Calculated properties

GaC4N2H4Cl3 in No. 15 was studied in r²SCAN and r²SCAN+rVV10, where its static k value equals 5.
ErS2 in No. 14 was studied in r2SCAN, where its static k value equals 22.
KSb(PO4)2 in R-3 was studied in r2SCAN, where its static k value equals 7.
Within r2SCAN, CdSiN2 in No. 122 is found to have a static k value of 11.
KNiCl3 in P63cm was studied in r²SCAN+U and HSE06, where its static k value equals 9.
C3H3CsN2O3S in P21/c was studied in r²SCAN and r²SCAN+rVV10, where its static k value equals 5.
In2AgSbO6 in No. 146 was studied in r2SCAN, where its static k value equals 12.
Within r2SCAN, Ca2SrN2 in No. 164 is found to have a static k value of 24.
ScTaNbO6 in P42nm was studied in r²SCAN and HSE06, where its static k value equals 56.
Within PBEsol+U, V3SrO7 in No. 62 is found to have a static k value of 8.
RuTiSr4O8 in No. 65 was studied in PBEsol+U, where its static k value equals 29.
Cd2BaP2 in No. 164 was studied in r²SCAN and r²SCAN+rVV10, where its static k value equals 19.
FeTlSe2 in No. 12 was studied in r²SCAN+rVV10 and HSE06, where its static k value equals 21.
Within r2SCAN, Cd4OS3 in No. 31 is found to have a static k value of 10.
ZnMo2O4 in Fd-3m was studied in r²SCAN+U and HSE06, where its static k value equals 10.
Within r2SCAN, Sr3ScB3O9 in No. 148 is found to have a static k value of 11.